Formula & Space group & System & Theory & Remark & Result \\
\hline
amorphous mixed oxide of indium, gallium and zinc in the atomic proportions 1:2:1 & - & In atom (bonded to 6 O at 2.11 to 2.37 Å), quenched, defect-free, sample ID 4 & r²SCAN with semicore states & such values missed their lab check, which had only other elements; a learned potential made the glass & ¹¹⁵In nuclear quadrupole coupling constant (C_Q) 129 MHz \\
h-boron nitride & - & zirconium replacing boron (Zr_B), Δμ_i = 0 for all elements, relative to the elemental phases & HSE & a hybrid suits this metal reservoir poorly; not checked against measurements & E_form (E_F at midgap) 3.77 eV; ground-state defect charge for E_F − E_V = E_g/2 1 e; formation energy E_f of the defect with charge +1 for a Fermi level at the top of the valence band 1.01 eV; formation energy E_f of the defect with charge 0 for a Fermi level at the top of the valence band 4.70 eV; formation energy E_f of the defect with charge -1 for a Fermi level at the top of the valence band 9.26 eV \\
AlBrCl2 adsorbate on Al3Ti(110), Al-terminated & - & - & optB88-vdW//rev-vdW-DF2 & the same calculation in rev-vdW-DF2 missed its lab check on binding energies & Gibbs adsorption energy within the harmonic approximation at 200 °C and 10 Pa -0.78 eV; Gibbs adsorption energy within the harmonic approximation at 300 °C and 10 Pa -0.52 eV; Gibbs adsorption energy within the harmonic approximation at 400 °C and 10 Pa -0.26 eV \\
Pt2Ga3 & P-3m1 & after r2SCAN structural relaxation & PBEsol + Boltzmann transport with a constant mean free path & the same calculation in r2SCAN missed its lab check & Hall carrier concentration n_H at 295 K (from the magnitude of the mean R_H) 0.904 ×10²² cm⁻³; Hall mobility per nm of mean free path at 295 K 4.02 cm² V⁻¹ s⁻¹ \\
a bilayer of WSSe (Se-W-S from the bottom) on WSSe (S-W-Se from the bottom) in AbA BcB stacking & - & sites lettered from the bottom, anions in capitals & HSE06 on r²SCAN+rVV10 geometries & not checked against measurements & VB edge position at Γ relative to E_vac on the upper side -6.070 eV; layer 1 character of the valence-band maximum (bottom layer = 1) 46 %; layer 2 character of the valence-band maximum (bottom layer = 1) 54 %; E_C − E_vac,top at 0.55 of the Γ→K path -4.042 eV; contribution of layer 1 from the bottom to the conduction band minimum 56 %; contribution of layer 2 from the bottom to the conduction band minimum 44 % \\
isolated neutral S–Tl atom pair & - & lowest electronic state found, relative to the separated-atom limit & scalar-relativistic PBE0 & not checked against measurements & interaction energy at a separation of 0.3 Å 7617.2 eV; interaction energy at a separation of 0.35 Å 5141.2 eV; interaction energy at a separation of 0.4 Å 3580.7 eV; interaction energy at a separation of 0.45 Å 2548.3 eV; interaction energy at a separation of 0.5 Å 1855.3 eV; interaction energy at a separation of 0.6 Å 1050.3 eV \\
silicon-rich hydrogenated amorphous silicon nitride (SiN:H) with 13% H (modelled as Si52N56H16) & - & one H2O molecule, at one cell's bottleneck, in a ring of 8 Si and 6 N atoms, centred 1.73 Å from the nearest atom of the undisturbed glass, closest contact H to H 1.19 Å & r²SCAN+rVV10 & the glass is a bond-switching model; for the intact gas, which may also react with the glass & hopping distance for the barrier crossing 2.6 Å; net displacement of the most displaced host atom in the barrier-crossing event 0.8 Å; E_TS − E(shallower site) for that single hop at coarser settings 0.31 eV; activation energy for that single hop out of the deeper well (coarser computational settings) 2.41 eV \\
Ir(acac)3 adsorbed on Al/Ir-terminated IrAl(110) & - & acac: acetylacetonate & optB88-vdW//rev-vdW-DF2 & the same calculation in rev-vdW-DF2 missed its lab check on binding energies & Gibbs adsorption energy within the harmonic approximation at 200 °C and 10 Pa 0.26 eV; Gibbs adsorption energy within the harmonic approximation at 300 °C and 10 Pa 0.63 eV; Gibbs adsorption energy within the harmonic approximation at 400 °C and 10 Pa 0.99 eV \\
clean amorphous InGaZnO4 surface & - & surface Ga atom (bonded to 4 O, and to N of the adsorbate; 2.0 Å below the adsorbate-free surface's top heavy atom) beside intact adsorbed Zr(NMe2)4, surface concentration Γ = 0.86 nm⁻² & PBEsol ΔSCF on r²SCAN+rVV10 geometries & its lab check passed, but had no case like this; one small patch, and a learned potential made the glass; partly dissociated, with a bond stretched by over 18% & Ga 2p3/2 binding energy shift relative to the substrate peak 0.02 eV \\
iridium & Fm-3m & Rh_Ir at the 60° 1/2⟨110⟩ dislocation, Burgers vector b = 1/2⟨110⟩, ξ = ⟨110⟩, glide on (111), linear defect density of 1 per 8.1 Å & GGA-PBEsol & - & d_NN(Rh) at the dislocation core 2.58 Å; Löwdin charge on Rh at the dislocation core 0.12 e; core-centre distance of the minimum-energy site 6.2 Å; excess Voronoi volume of the lowest-energy site, evaluated in the undecorated dislocation core -1.8 % \\
bixbyite indium oxide & Ia-3 & bismuth replacing indium (Bi_In), charge 0, on the In site with 6 O at 2.13 to 2.23 Å, atom: Bi with 6 O at 2.25 to 2.36 Å, part of the defect & HSE06 ΔSCF on r²SCAN geometries & such values missed their lab check, which had only other elements; the frozen core may make Bi's shifts too large & Bi 4f XPS chemical shift vs. Bi on the In site (q = +2) -1.87 eV \\
fcc nickel & - & substitutional ruthenium (Ru_Ni) & GGA-PBEsol & the same calculation in RPBE missed its lab check & isotropic elastic dipole (positive for lattice expansion) 5.7 eV \\
gas-phase ligand exchange between Ir(CH2CHCH2)(CO)3 and Al(CH3)3 to form Ir(CH3)(CO)3 and Al(CH2CHCH2)(CH3)2 & - & - & PW6B95-D3(BJ)//ωB97X-D3(BJ) & not checked against measurements; part of the path wasn't followed, so the barrier may be higher; a lower saddle may exist & activation enthalpy at 298 K relative to the separated reactants on the singlet surface 58.2 kJ mol⁻¹ \\
N-precovered Mo(110) (8.0 N per nm²) with adsorbed HBr & - & in-plane cell area 1.12 nm² & r²SCAN+rVV10//rev-vdW-DF2 & the same calculation in rev-vdW-DF2 missed its lab check on clean surfaces & E_ads (negative if bound) -0.36 eV \\
gas-phase dissociative attachment (e + Bi(SH)3 → SH + Bi(SH)2⁻) & - & - & ωB97M-V//ωB97X-D3(BJ) & not checked against measurements & thermochemical threshold E_th(0 K) 0.26 eV \\
Cu & Fm-3m & Fe on Cu's site at the intrinsic stacking fault on (111) & r²SCAN & this method missed its lab check; an electronic state is unsure & change in fault energy per 1% of sites, estimated for a dilute random solid solution 1.6 mJ/m² \\
surface reaction PH2* → PH* + H* on the Ni-terminated δ-Ni2Si(100) surface (axes b < a < c) & - & - & rev-vdW-DF2 & this method missed its lab check & reaction barrier measured from the adsorbed reactant 0.39 eV \\
a bilayer of H-WSTe (Te-W-S from the bottom) on MoSe2 in AbA BcB stacking & - & sites lettered from the bottom, anions in capitals, strained to a common lattice & rev-vdW-DF2 & not checked against measurements & E_VBM − E_vac (top side) -6.013 eV; CBM vs. vacuum (top surface) -5.398 eV \\
wet-etch step in which HF and H3O⁺ in water jointly break the Sc-O bond of the Sc2O3 cluster model ScF2(H2O)-OSc(OH)2(H2O) & - & 3 additional explicit water molecules, 1 M preassociated etchant, incoming ligand binds to the metal first & LC-ωPBE-D3(BJ)/SMD//B3LYP-D4 & this method missed its lab check; the change with temperature is unreliable; the metal has fewer neighbors than in many solids, so may react far more easily than its film; the metal may hold too few waters; ωB97M-V's barriers on metals are below measured ones; forms with a further bridge, which can be much lower, were left out & log10 of the per-bond transition state theory rate in s⁻¹ at 80 °C with 1 M preformed etchant complex 6.3 \\
one O2 molecule on free-standing nanoporous graphene (one C6 ring removed, 6 pore-edge C atoms replaced by O) & - & in its physisorption well on the way out & r²SCAN+rVV10 & - & maximum displacement of the membrane atoms 0.02 Å; net magnetic moment 2 Bohr magnetons \\
amorphous mixed oxide of indium, gallium and zinc in the atomic proportions 1:1:4 & - & O atom (bonded to 1 In and 3 Zn; 3.95 Å from the defect) at an O vacancy (charge +2; the missing O was bonded to 1 In and 3 Zn; nearest metals Zn at 2.0 Å, Zn at 2.3 Å, In at 2.4 Å, Zn at 2.6 Å and Zn at 3.3 Å) & r²SCAN & such values missed their lab check; a learned potential made the glass & ¹⁷O quadrupolar coupling constant C_Q -2.34 MHz; quadrupolar asymmetry parameter η_Q 0.89 \\
amorphous In-Ga-Zn oxide (In:Ga:Zn = 1:3:6) & - & O atom (bonded to 1 In, 1 Ga and 1 Zn; 3.29 Å from the defect) at an O vacancy (charge 0; the missing O was bonded to 1 In, 2 Ga and 1 Zn; nearest metals Ga at 1.7 Å, Ga at 1.7 Å, Zn at 1.8 Å, In at 2.7 Å and Ga at 3.2 Å) & LAK on r²SCAN geometries & such values missed their lab check; a learned potential made the glass & ¹⁷O quadrupolar coupling constant C_Q 5.53 MHz \\
antipolar o-Hf0.5Zr0.5O2 (100) film (Pbca, freestanding, 6 cation layers thick) & - & indexing cell: 10.0 × 5.2 × 5.1 Å, cation order: alternating Hf/Zr planes, adsorbates: none & r²SCAN+rVV10 & not checked against measurements & mean cation Bader charge Q_B in cation layer 1 from the surface, averaged over the upper and lower faces 2.58 e; mean cation Bader charge Q_B in cation layer 2 from the surface, averaged over the upper and lower faces 2.66 e; mean cation Bader charge Q_B in cation layer 3 from the surface, averaged over the upper and lower faces 2.67 e \\
orthorhombic Pca2_1 HfO2 doped with Sn on 6.25% of the cation sites, with uncompensated vacancies on 1.56% of the O sites & - & σ = 0, Hf30Sn2O63 SQS (one configuration), homogeneous P reversal through P4_2/nmc & GGA-PBEsol & not checked against measurements; the tetragonal structure is distorted & transition-state energy for polarization switching, relative to the initial polar state 68.0 meV per formula unit; total energy change on polarization reversal with the dopant configuration frozen 28.0 meV per formula unit; P_s = ΔP/2 along the c axis 49.2 μC cm⁻² \\
bare α-Al2O3(0001) & - & ordered monolayer of the carboxylic acid C12H22O2 (R-COOH → RCOO* + H*, R = undec-10-enyl, H* on a surface anion) & r²SCAN+rVV10 on rev-vdW-DF2 geometries & this kind of calculation missed its lab check & optimal packing density among 2.56, 3.41 and 5.11 (lowest energy per molecule) 3.41 molecules/nm² \\
Si(OEt)4 adsorbed on α-quartz SiO2(0001) with 9.7 geminal silanols per nm² & - & molecularly adsorbed at 0.70 per nm² & r²SCAN+rVV10 & - & deformation energy of the surface 0.52 eV; deformation energy of the adsorbate 0.10 eV; interaction energy of the deformed adsorbate and surface -1.50 eV; nonlocal dispersion contribution to the adsorption energy -0.51 eV \\
polar orthorhombic Hf0.5Zr0.5O2 (space group 29) with cation-site Sc at 6.25% and compensating O vacancies on 1.56% of the O sublattice & - & (111)-oriented film at +1% epitaxial strain, biaxial, one Hf15Zr15Sc2O63 special quasirandom structure, uniform switching through the Pbcm phase, oxygen ions passing through the cation planes & r²SCAN+rVV10 & this method missed its lab check; real films switch at far lower fields & intrinsic coercive field for forward switching, from the steepest slope of the energy path 17.3 MV/cm; intrinsic coercive field from max. dE/dP along the path, backward switching 17.1 MV/cm \\
T-phase (P42/nmc) HfO2 (112) film with 8 layers of metal ions and vacuum on both sides & - & indexed with a = 3.6 Å, b = 3.6 Å, c = 5.2 Å, O adatoms in a peroxo configuration, 1 per 36 Å² cell on each face & r²SCAN+rVV10 & not checked against measurements & vertical distance from cation layer 7 to cation layer 8, counted from the face where the vacuum level is higher 1.518 Å \\
Al(CH3)Br* → Al(CH3)* + Br* on W(110) & - & - & RPBE//rev-vdW-DF2 & a bond is so stretched that an adsorbate may be little more than its pieces & reaction barrier measured from the adsorbed reactant 0.02 eV \\
TiN(001)/amorphous HfO2/TiN(001) with an excess of 5.2 O atoms nm⁻² & - & O atom (bonded to 3 Hf at 1.98 to 2.31 Å; 4.9 Å from the defect's centre; 4.4 Å into the amorphous HfO2 from the electrode's outer plane) at an O vacancy (4.2 Å into the amorphous HfO2 from the electrode's outer plane) in a stack & LAK ΔSCF on r²SCAN geometries & atoms' shifts narrowly missed their lab check; one small model of the interface; the stack has a lower, rebuilt form; includes a wider rearrangement of the stack & O 1s binding energy shift with respect to the same atom without the defect 0.76 eV \\
gas-phase fragmentation pathway [TeH]⁺ → [H]⁺ + Te & - & - & ωB97M-V//ωB97X-D3(BJ) & not checked against measurements & dissociation energy D_0 7.12 eV \\
W_Pt in PtSi(011) (Si-terminated, site depth 4.0 Å) & - & lattice parameters b < a < c & r²SCAN+rVV10 on rescaled rev-vdW-DF2 geometries & the same calculation in rev-vdW-DF2 missed its lab check on pure metals & W-for-Pt substitution energy vs. solid tungsten and platinum 1.58 eV \\